First-principles data

At the r2SCAN-D4//ωB97X-D3(BJ) level, the gas-phase dissociation Ti(tBu)(OMe)3 → Ti(tBu)(OMe)2 + OCH3 (remark: not checked against measurements) shows a ΔE_diss(0 K) of 4.47 eV.
At the HSE06-D3(BJ)//r2SCAN+rVV10 level, the etch step (*O)2SiF2 + ClF3(g) → (*O)SiF3 + *OClF2 (ClF3 breaking the Si-O back bond; once the site has reacted with 1 HF) on α-cristobalite SiO2(101) with 4.9 F per nm² (1.63 nm² cell) (remark: not checked against measurements) shows an energy of reaction from isolated reactants to product at the most favorable site sampled of -0.50 eV.
According to PBEsol at r2SCAN's lattice, the Y–O complex (Y_Al–O_N) in aluminum nitride (AlN) (charge -1, C1 but nearly Cs symmetry, atom: the defect's O, with 3 Al and 1 Y as neighbours) has an Einstein wavenumber ν̃_E in the stiffest direction with the remaining atoms held fixed of 731 cm-1.
At the r2SCAN-D4/SMD//B3LYP-D4 with 12 explicit outer waters level, the binding of C2H4O3 to aqueous [Ge(OH)5]⁻, giving [Ge(C2H2O3)(OH)3]⁻ with release of 2 H2O (ligand, in any protonation state: glycolate) (remark: not checked against measurements, and ωB97M-V/SMD's mean absolute error on binding constants is 2.5 log units) shows a base-10 logarithm of the equilibrium constant at 25 °C of 9.5.
According to RPBE//rev-vdW-DF2, the reaction Ti(CH3)Cl* → Ti(CH3)* + Cl* on Al-terminated Al3Ti(110) precovered with 5.7 Al(CH3) per nm² (1.4 nm² cell) (remark: the layer has a lower arrangement that the search missed; the barrier may be too high, as the path starts above the reactants' lowest state; the layer rearranges into a higher form than its reference, and a lower one may exist; the search may have missed a lower arrangement of the layer) has an activation barrier relative to the adsorbed reactant of 1.16 eV and a ΔETS relative to the clean surface (gas-phase reference for both) of 0.71 eV.
According to RPBE//r2SCAN+rVV10, the reaction Mg (adatom) + Ga (top layer) → Mg (top layer) + Ga (adatom) (incorporation of an adatom) on adsorbate-free GaP(110) (1.25 nm² surface cell) (remark: not checked against measurements) has an incorporation energy (negative if favourable) of -0.36 eV.
According to optB86b-vdW on r2SCAN geometries, Sb hopping between interstitial positions in niobium monocarbide (NbC) (No. 225) (remark: not checked against measurements) has a ΔE (true interstitial − most stable form, on a host atom's site) of 3.22 eV.
At the HSE06 level, a substitutional Sr impurity at the Si site (Sr_Si) in silicon carbodiimide nitride (Si2CN4) (No. 41) shows a zero-phonon line for electron capture in charge state -1 of 3.89 eV, a lattice relaxation energy for electron capture by the -1 charge state of 1.07 eV, a mean phonon energy ħω for electron capture at q = -1 of 96 meV, a classical barrier for nonradiative electron capture in the -1 charge state of 1.86 eV, a luminescence band maximum for radiative capture of an electron by the defect with charge -1 of 2.82 eV and a free-to-bound emission linewidth at 300 K (electron capture in charge state -1) of 0.78 eV.